Computed values

According to r2SCAN with a full core hole, an O atom (neighbours In at 2.10 Å (which has 5 O), In at 2.14 Å (5 O), In at 2.20 Å (5 O), In at 2.55 Å (7 O)) in a-In-Zn-O (cation ratio In:Zn = 5:1) (quenched sample no. 3, free of defects, convolved with a 1 eV broadening function, energies calibrated on the observed peak of ZnO) (remark: such values missed their lab check; a learned potential made the glass) has a photon energy at which the O K-edge absorption cross section first reaches 0.25 Mb of 531.57 eV, an O K-edge XAS intensity-weighted average energy (IWAE, 528–548 eV) of 537.85 eV, an O K-edge XANES peak energy (peak 1 of 2) of 533.2 eV and an absorption peak position E_peak at the O K edge (peak 2 of 2) of 537.7 eV.

According to r2SCAN with half a core hole, an O atom (neighbours Ga at 1.87 Å (which has 4 O), Ga at 1.88 Å (4 O), In at 2.15 Å (5 O); 1.97 Å from the defect) at an O vacancy (charge 0; the missing O was bonded to 3 In and 1 Ga; nearest metals In at 1.7 Å, In at 2.0 Å, Ga at 2.2 Å, In at 2.7 Å and Ga at 3.3 Å) in a-In-Ga-O (cation ratio In:Ga = 2:1) (1 eV broadening, energies calibrated against the measured ZnO peak) (remark: such values missed their lab check; a learned potential made the glass; includes a lasting rearrangement of the glass) has a photon energy at which the O K-edge absorption cross section first reaches 0.25 Mb of 532.55 eV, an O K-edge XAS intensity-weighted average energy (IWAE, 528–548 eV) of 539.02 eV, an O K-edge XANES peak energy (peak 1 of 4) of 534.8 eV, an absorption peak position E_peak at the O K edge (peak 2 of 4) of 535.9 eV, an energy of the 3rd of 4 peaks in the O K-edge XAS spectrum of 538.0 eV and an energy of the 4th of 4 peaks in the oxygen K-edge X-ray absorption spectrum of 540.3 eV.

At the LAK with a full core hole on r2SCAN geometries level, an O atom (neighbours In at 2.07 Å (which has 6 O), In at 2.13 Å (6 O), In at 2.15 Å (6 O)) in amorphous indium gallium zinc oxide with an atomic ratio of In:Ga:Zn = 3:1:2 (quenched sample no. 5, free of defects, convolved with a 1 eV broadening function, energies calibrated on the observed peak of ZnO) (remark: such values missed their lab check; a learned potential made the glass) shows a photon energy at which the O K-edge absorption cross section first reaches 0.25 Mb of 531.16 eV, an O K-edge XAS intensity-weighted average energy (IWAE, 528–548 eV) of 537.91 eV, an O K-edge XANES peak energy (peak 1 of 3) of 533.0 eV, an absorption peak position E_peak at the O K edge (peak 2 of 3) of 538.0 eV and an energy of the 3rd of 3 peaks in the O K-edge XAS spectrum of 539.6 eV.

According to r2SCAN with half a core hole, an O atom (neighbours Ga at 1.88 Å (which has 4 O), In at 2.14 Å (6 O), In at 2.23 Å (5 O), Ga at 2.24 Å (5 O)) in amorphous indium gallium zinc oxide with an atomic ratio of In:Ga:Zn = 3:2:1 (quenched sample no. 2, free of defects, convolved with a 1 eV broadening function, energies calibrated on the observed peak of ZnO) (remark: such values missed their lab check; a learned potential made the glass) has a photon energy at which the O K-edge absorption cross section first reaches 0.25 Mb of 532.36 eV, an O K-edge XAS intensity-weighted average energy (IWAE, 528–548 eV) of 539.09 eV, an O K-edge XANES peak energy (peak 1 of 3) of 534.1 eV, an absorption peak position E_peak at the O K edge (peak 2 of 3) of 539.5 eV and an energy of the 3rd of 3 peaks in the O K-edge XAS spectrum of 545.8 eV.

According to r2SCAN with a full core hole, an O atom (neighbours Ga at 1.84 Å (which has 4 O), Ga at 1.86 Å (4 O), Ga at 1.94 Å (3 O); 3.18 Å from the defect) at an O vacancy (charge 0; the missing O was bonded to 2 Ga and 1 Zn; nearest metals Zn at 1.6 Å, Ga at 1.6 Å, Ga at 2.7 Å, Zn at 3.7 Å and Ga at 3.7 Å) in a-Ga-Zn-O (cation ratio Ga:Zn = 1:1) (1 eV broadening, energies calibrated against the measured ZnO peak) (remark: such values missed their lab check; a learned potential made the glass) has a photon energy at which the O K-edge absorption cross section first reaches 0.25 Mb of 532.96 eV, an O K-edge XAS intensity-weighted average energy (IWAE, 528–548 eV) of 539.02 eV, an O K-edge XANES peak energy (peak 1 of 3) of 535.2 eV, an absorption peak position E_peak at the O K edge (peak 2 of 3) of 537.7 eV and an energy of the 3rd of 3 peaks in the O K-edge XAS spectrum of 545.6 eV.

At the LAK with a full core hole on r2SCAN geometries level, an O atom (neighbours Ga at 1.86 Å (which has 4 O), In at 2.13 Å (4 O), In at 2.19 Å (5 O); 1.49 Å from the defect) at an O vacancy (charge +2; the missing O was bonded to 2 In and 1 Ga; nearest metals Ga at 1.8 Å, In at 2.4 Å, In at 2.6 Å, Zn at 3.2 Å and In at 3.5 Å) in amorphous indium gallium zinc oxide with an atomic ratio of In:Ga:Zn = 5:1:6 (1 eV broadening, energies calibrated against the measured ZnO peak) (remark: such values missed their lab check; a learned potential made the glass) shows a photon energy at which the O K-edge absorption cross section first reaches 0.25 Mb of 531.51 eV, an O K-edge XAS intensity-weighted average energy (IWAE, 528–548 eV) of 538.24 eV, an O K-edge XANES peak energy (peak 1 of 3) of 533.2 eV, an absorption peak position E_peak at the O K edge (peak 2 of 3) of 537.9 eV and an energy of the 3rd of 3 peaks in the O K-edge XAS spectrum of 545.7 eV.

At the LAK with a full core hole on r2SCAN geometries level, an O atom (neighbours Ga at 1.95 Å (which has 5 O), Ga at 1.97 Å (5 O), Ga at 2.09 Å (5 O), Zn at 2.21 Å (5 O)) in a-Ga-Zn-O (cation ratio Ga:Zn = 5:1) (quenched sample no. 1, free of defects, convolved with a 1 eV broadening function, energies calibrated on the observed peak of ZnO) (remark: such values missed their lab check; a learned potential made the glass) shows a photon energy at which the O K-edge absorption cross section first reaches 0.25 Mb of 532.44 eV, an O K-edge XAS intensity-weighted average energy (IWAE, 528–548 eV) of 538.77 eV, an O K-edge XANES peak energy (peak 1 of 3) of 533.7 eV, an absorption peak position E_peak at the O K edge (peak 2 of 3) of 540.2 eV and an energy of the 3rd of 3 peaks in the O K-edge XAS spectrum of 542.3 eV.

According to r2SCAN with a full core hole, the mean spectrum of 8 random O atoms in amorphous indium gallium zinc oxide with an atomic ratio of In:Ga:Zn = 2:1:3 (quenched sample no. 7, free of defects, convolved with a 1 eV broadening function, energies calibrated on the observed peak of ZnO) (remark: such values missed their lab check; a learned potential made the glass) has a photon energy at which the O K-edge absorption cross section first reaches 0.25 Mb of 532.00 eV, an O K-edge XAS intensity-weighted average energy (IWAE, 528–548 eV) of 538.47 eV and an O K-edge NEXAFS peak energy (sole peak) of 535.0 eV.

According to r2SCAN with half a core hole, an O atom (neighbours Ga at 1.89 Å (which has 4 O), Ga at 1.95 Å (5 O), Ga at 2.13 Å (5 O), In at 2.64 Å (6 O); 1.8 Å from the defect) at an O vacancy (charge +2; the missing O was bonded to 3 Ga; nearest metals Ga at 1.9 Å, Ga at 1.9 Å, Ga at 2.0 Å, Ga at 3.5 Å and Ga at 3.6 Å) in a-In-Ga-O (cation ratio In:Ga = 1:5) (1 eV broadening, energies calibrated against the measured ZnO peak) (remark: such values missed their lab check; a learned potential made the glass) has a photon energy at which the O K-edge absorption cross section first reaches 0.25 Mb of 532.50 eV, an O K-edge XAS intensity-weighted average energy (IWAE, 528–548 eV) of 538.61 eV, an O K-edge XANES peak energy (peak 1 of 3) of 534.6 eV, an absorption peak position E_peak at the O K edge (peak 2 of 3) of 538.7 eV and an energy of the 3rd of 3 peaks in the O K-edge XAS spectrum of 541.4 eV.

According to r2SCAN with a full core hole, the mean spectrum of 8 random O atoms in amorphous In-Ga oxide (In:Ga = 1:2) (defect-free, quenched sample 2, 1 eV broadening, energy scale calibrated to ZnO's measured peak) (remark: such values missed their lab check; a learned potential made the glass) has a photon energy at which the O K-edge absorption cross section first reaches 0.25 Mb of 531.96 eV, an O K-edge XAS intensity-weighted average energy (IWAE, 528–548 eV) of 538.77 eV and an O K-edge NEXAFS peak energy (sole peak) of 534.7 eV.

At the r2SCAN with half a core hole level, an O atom (neighbours Ga at 1.81 Å (which has 4 O), Ga at 1.86 Å (5 O), Ga at 2.08 Å (4 O); 2.18 Å from the defect) at an O vacancy (charge 0; the missing O was bonded to 3 Ga; nearest metals Ga at 1.4 Å, Ga at 1.7 Å, Ga at 2.3 Å, Ga at 3.0 Å and Ga at 3.6 Å) in amorphous Ga2O3 (1 eV broadening, energy scale calibrated to ZnO's measured peak) (remark: such values missed their lab check; a learned potential made the glass) shows a photon energy at which the O K-edge absorption cross section first reaches 0.25 Mb of 532.04 eV, an O K-edge XAS intensity-weighted average energy (IWAE, 528–548 eV) of 539.18 eV, an O K-edge XANES peak energy (peak 1 of 3) of 535.2 eV, an absorption peak position E_peak at the O K edge (peak 2 of 3) of 538.7 eV and an energy of the 3rd of 3 peaks in the O K-edge XAS spectrum of 545.2 eV.

According to r2SCAN with half a core hole, an O atom (neighbours Ga at 1.84 Å (which has 4 O), Ga at 1.87 Å (4 O), Zn at 2.06 Å (2 O); 3.32 Å from the defect) at an O vacancy (charge 0; the missing O was bonded to 2 Ga and 2 Zn; nearest metals Zn at 1.6 Å, Zn at 1.6 Å, Ga at 1.9 Å, Ga at 2.5 Å and Ga at 3.5 Å) in a-Ga-Zn-O (cation ratio Ga:Zn = 2:1) (1 eV broadening, energies calibrated against the measured ZnO peak) (remark: such values missed their lab check; a learned potential made the glass) has a photon energy at which the O K-edge absorption cross section first reaches 0.25 Mb of 532.28 eV, an O K-edge XAS intensity-weighted average energy (IWAE, 528–548 eV) of 538.87 eV, an O K-edge XANES peak energy (peak 1 of 3) of 534.0 eV, an absorption peak position E_peak at the O K edge (peak 2 of 3) of 538.3 eV and an energy of the 3rd of 3 peaks in the O K-edge XAS spectrum of 544.3 eV.

According to r2SCAN with half a core hole, an O atom (neighbours Ga at 1.86 Å (which has 5 O), Zn at 1.95 Å (4 O), Zn at 1.97 Å (4 O), Zn at 2.05 Å (4 O)) in a-Ga-Zn-O (cation ratio Ga:Zn = 1:2) (quenched sample no. 6, free of defects, convolved with a 1 eV broadening function, energies calibrated on the observed peak of ZnO) (remark: such values missed their lab check; a learned potential made the glass) has a photon energy at which the O K-edge absorption cross section first reaches 0.25 Mb of 533.00 eV, an O K-edge XAS intensity-weighted average energy (IWAE, 528–548 eV) of 539.21 eV, an O K-edge XANES peak energy (peak 1 of 2) of 537.4 eV and an absorption peak position E_peak at the O K edge (peak 2 of 2) of 541.0 eV.

At the LAK with a full core hole on r2SCAN geometries level, an O atom (neighbours Zn at 2.02 Å (which has 4 O), In at 2.20 Å (6 O), In at 2.20 Å (5 O), In at 2.34 Å (6 O)) in a-In-Zn-O (cation ratio In:Zn = 2:1) (quenched sample no. 6, free of defects, convolved with a 1 eV broadening function, energies calibrated on the observed peak of ZnO) (remark: such values missed their lab check; a learned potential made the glass) shows a photon energy at which the O K-edge absorption cross section first reaches 0.25 Mb of 531.30 eV, an O K-edge XAS intensity-weighted average energy (IWAE, 528–548 eV) of 537.97 eV, an O K-edge XANES peak energy (peak 1 of 3) of 533.9 eV, an absorption peak position E_peak at the O K edge (peak 2 of 3) of 536.8 eV and an energy of the 3rd of 3 peaks in the O K-edge XAS spectrum of 538.8 eV.

At the r2SCAN with a full core hole level, an O atom (neighbours Ga at 1.82 Å (which has 4 O), Zn at 1.98 Å (4 O), Zn at 2.02 Å (5 O), Zn at 2.11 Å (5 O)) in amorphous InGaZnO4 (cooled at 3 K/ps) (defect-free, quenched sample 6, 1 eV broadening, energy scale calibrated to ZnO's measured peak) (remark: such values missed their lab check; a learned potential made the glass) shows a photon energy at which the O K-edge absorption cross section first reaches 0.25 Mb of 532.33 eV, an O K-edge XAS intensity-weighted average energy (IWAE, 528–548 eV) of 539.04 eV, an O K-edge XANES peak energy (peak 1 of 2) of 534.5 eV and an absorption peak position E_peak at the O K edge (peak 2 of 2) of 538.2 eV.

According to r2SCAN with a full core hole, an O atom (neighbours Ga at 1.87 Å (which has 4 O), Zn at 2.00 Å (4 O), In at 2.04 Å (4 O); 2.48 Å from the defect) at an O vacancy (charge +2; the missing O was bonded to 1 In, 1 Ga and 1 Zn; nearest metals In at 2.2 Å, Ga at 2.3 Å, Zn at 2.4 Å, Zn at 3.2 Å and Zn at 3.3 Å) in amorphous indium gallium zinc oxide with an atomic ratio of In:Ga:Zn = 1:1:2 (1 eV broadening, energies calibrated against the measured ZnO peak) (remark: such values missed their lab check; a learned potential made the glass) has a photon energy at which the O K-edge absorption cross section first reaches 0.25 Mb of 530.62 eV, an O K-edge XAS intensity-weighted average energy (IWAE, 528–548 eV) of 538.38 eV, an O K-edge XANES peak energy (peak 1 of 3) of 531.1 eV, an absorption peak position E_peak at the O K edge (peak 2 of 3) of 535.5 eV and an energy of the 3rd of 3 peaks in the O K-edge XAS spectrum of 546.3 eV.

At the r2SCAN with half a core hole level, an O atom (neighbours Ga at 1.97 Å (which has 5 O), Ga at 1.99 Å (6 O), In at 2.16 Å (6 O), In at 2.17 Å (6 O)) in amorphous indium gallium zinc oxide with an atomic ratio of In:Ga:Zn = 1:4:1 (quenched sample no. 4, free of defects, convolved with a 1 eV broadening function, energies calibrated on the observed peak of ZnO) (remark: such values missed their lab check; a learned potential made the glass) shows a photon energy at which the O K-edge absorption cross section first reaches 0.25 Mb of 532.03 eV, an O K-edge XAS intensity-weighted average energy (IWAE, 528–548 eV) of 539.43 eV, an O K-edge XANES peak energy (peak 1 of 4) of 533.5 eV, an absorption peak position E_peak at the O K edge (peak 2 of 4) of 537.1 eV, an energy of the 3rd of 4 peaks in the O K-edge XAS spectrum of 542.1 eV and an energy of the 4th of 4 peaks in the oxygen K-edge X-ray absorption spectrum of 545.4 eV.

At the LAK with a full core hole on r2SCAN geometries level, an O atom (neighbours Ga at 1.82 Å (which has 4 O), Zn at 1.90 Å (4 O), In at 2.18 Å (5 O); 3.05 Å from the defect) at an O vacancy (charge 0; the missing O was bonded to 2 Ga and 1 Zn; nearest metals Ga at 1.7 Å, Ga at 1.7 Å, Zn at 2.8 Å, Ga at 3.2 Å and Ga at 3.3 Å) in amorphous indium gallium zinc oxide with an atomic ratio of In:Ga:Zn = 1:3:2 (1 eV broadening, energies calibrated against the measured ZnO peak) (remark: such values missed their lab check; a learned potential made the glass) shows a photon energy at which the O K-edge absorption cross section first reaches 0.25 Mb of 531.90 eV, an O K-edge XAS intensity-weighted average energy (IWAE, 528–548 eV) of 538.33 eV, an O K-edge XANES peak energy (peak 1 of 2) of 533.1 eV and an absorption peak position E_peak at the O K edge (peak 2 of 2) of 536.3 eV.

According to LAK with a full core hole on r2SCAN geometries, an O atom (neighbours In at 2.02 Å (which has 5 O), In at 2.06 Å (6 O), In at 2.12 Å (6 O)) in amorphous indium gallium zinc oxide with an atomic ratio of In:Ga:Zn = 2:1:1 (quenched sample no. 6, free of defects, convolved with a 1 eV broadening function, energies calibrated on the observed peak of ZnO) (remark: such values missed their lab check; a learned potential made the glass) has a photon energy at which the O K-edge absorption cross section first reaches 0.25 Mb of 531.06 eV, an O K-edge XAS intensity-weighted average energy (IWAE, 528–548 eV) of 538.66 eV, an O K-edge XANES peak energy (peak 1 of 3) of 532.3 eV, an absorption peak position E_peak at the O K edge (peak 2 of 3) of 540.0 eV and an energy of the 3rd of 3 peaks in the O K-edge XAS spectrum of 544.5 eV.

According to r2SCAN with a full core hole, an O atom (of a hydroxyl; neighbours Zn at 1.97 Å (which has 4 O), In at 2.14 Å (5 O), In at 2.55 Å (6 O); H at 0.974 Å; 0.97 Å from the defect) at interstitial H (charge +1; as a hydroxyl; nearest metals Zn at 2.3 Å, Ga at 2.6 Å, In at 2.6 Å, In at 2.7 Å and Ga at 2.9 Å) in amorphous In-Ga-Zn oxide (In:Ga:Zn = 2:3:1) (1 eV broadening, energy scale calibrated to ZnO's measured peak) (remark: such values missed their lab check; a learned potential made the glass) has a photon energy at which the O K-edge absorption cross section first reaches 0.25 Mb of 533.01 eV, an O K-edge XAS intensity-weighted average energy (IWAE, 528–548 eV) of 539.59 eV, an O K-edge XANES peak energy (peak 1 of 4) of 537.0 eV, an absorption peak position E_peak at the O K edge (peak 2 of 4) of 538.7 eV, an energy of the 3rd of 4 peaks in the O K-edge XAS spectrum of 543.5 eV and an energy of the 4th of 4 peaks in the oxygen K-edge X-ray absorption spectrum of 546.9 eV.

At the LAK with a full core hole on r2SCAN geometries level, an O atom (of a hydroxyl; neighbours In at 2.07 Å (which has 6 O), In at 2.17 Å (5 O); H at 0.979 Å; 0.98 Å from the defect) at interstitial H (charge +1; as a hydroxyl; nearest metals In at 2.5 Å, In at 2.5 Å, In at 2.7 Å, Zn at 3.0 Å and In at 3.3 Å) in amorphous indium gallium zinc oxide with an atomic ratio of In:Ga:Zn = 2:1:2 (1 eV broadening, energies calibrated against the measured ZnO peak) (remark: such values missed their lab check; a learned potential made the glass) shows a photon energy at which the O K-edge absorption cross section first reaches 0.25 Mb of 533.15 eV, an O K-edge XAS intensity-weighted average energy (IWAE, 528–548 eV) of 539.14 eV, an O K-edge XANES peak energy (peak 1 of 3) of 534.5 eV, an absorption peak position E_peak at the O K edge (peak 2 of 3) of 536.4 eV and an energy of the 3rd of 3 peaks in the O K-edge XAS spectrum of 539.6 eV.

According to r2SCAN with a full core hole, an O atom (neighbours Ga at 1.81 Å (which has 4 O), Zn at 1.90 Å (4 O), Zn at 1.97 Å (4 O); 2.46 Å from the defect) at an O vacancy (charge 0; the missing O was bonded to 2 Ga and 2 Zn; nearest metals Ga at 1.5 Å, Zn at 1.6 Å, Zn at 2.3 Å, Ga at 2.7 Å and Ga at 3.5 Å) in amorphous indium gallium zinc oxide with an atomic ratio of In:Ga:Zn = 1:3:6 (1 eV broadening, energies calibrated against the measured ZnO peak) (remark: such values missed their lab check; a learned potential made the glass) has a photon energy at which the O K-edge absorption cross section first reaches 0.25 Mb of 531.84 eV, an O K-edge XAS intensity-weighted average energy (IWAE, 528–548 eV) of 538.59 eV, an O K-edge XANES peak energy (peak 1 of 4) of 532.8 eV, an absorption peak position E_peak at the O K edge (peak 2 of 4) of 535.3 eV, an energy of the 3rd of 4 peaks in the O K-edge XAS spectrum of 536.8 eV and an energy of the 4th of 4 peaks in the oxygen K-edge X-ray absorption spectrum of 543.1 eV.

According to LAK with a full core hole on r2SCAN geometries, an O atom (neighbours Ga at 1.82 Å (which has 4 O), Ga at 1.87 Å (4 O), In at 2.27 Å (6 O); 2.66 Å from the defect) at an O vacancy (charge +2; the missing O was bonded to 2 Ga and 1 Zn; nearest metals Ga at 2.5 Å, Zn at 2.7 Å, Ga at 2.7 Å, Ga at 2.9 Å and Ga at 3.1 Å) in amorphous indium gallium zinc oxide with an atomic ratio of In:Ga:Zn = 1:2:1 (1 eV broadening, energies calibrated against the measured ZnO peak) (remark: such values missed their lab check; a learned potential made the glass) has a photon energy at which the O K-edge absorption cross section first reaches 0.25 Mb of 532.24 eV, an O K-edge XAS intensity-weighted average energy (IWAE, 528–548 eV) of 538.09 eV, an O K-edge XANES peak energy (peak 1 of 2) of 534.0 eV and an absorption peak position E_peak at the O K edge (peak 2 of 2) of 537.1 eV.

At the LAK with a full core hole on r2SCAN geometries level, an O atom (neighbours In at 2.04 Å (which has 4 O), In at 2.05 Å (6 O), In at 2.10 Å (5 O)) in amorphous indium gallium zinc oxide with an atomic ratio of In:Ga:Zn = 3:1:1 (quenched sample no. 6, free of defects, convolved with a 1 eV broadening function, energies calibrated on the observed peak of ZnO) (remark: such values missed their lab check; a learned potential made the glass) shows a photon energy at which the O K-edge absorption cross section first reaches 0.25 Mb of 531.70 eV, an O K-edge XAS intensity-weighted average energy (IWAE, 528–548 eV) of 538.28 eV, an O K-edge XANES peak energy (peak 1 of 3) of 533.3 eV, an absorption peak position E_peak at the O K edge (peak 2 of 3) of 537.9 eV and an energy of the 3rd of 3 peaks in the O K-edge XAS spectrum of 546.5 eV.